* tetragonal iridium oxide (IrO₂) (P4₂/mnm), W diffusion via vacancies, on the Ir sublattice, in a pair with one Ir vacancy: r²SCAN (remark: not checked against measurements; a lower path may be missing; activation energies built on it missed their lab check) migration energy along [001] 5.74 eV, peak energy of the highest impurity–vacancy exchange step, measured from the most strongly bound impurity–vacancy pair 4.23 eV